Calculated properties

r2SCAN+rVV10 gives the ligand transfer F* + CH3OH → OCH3* + HF, which hands OCH3 to a top Zr atom (originally bonded to 6 F) on β-ZrF$_{4}$(100) surface (1.54 nm² slab cell) (remark: the saddle may be that of another motion) an interatomic O-Zr distance in the activated complex (bond made by the reaction) of 1.88 Å, an interatomic H-F distance in the activated complex (bond made by the reaction) of 0.94 Å, a hydrogen-oxygen distance in the transition-state geometry, for the bond that breaks of 2.91 Å, a fluorine-zirconium distance in the transition-state geometry, for the bond that breaks of 2.52 Å and an ω$_{imag}$ at the TS, lower bound on its absolute value of 87 1/cm.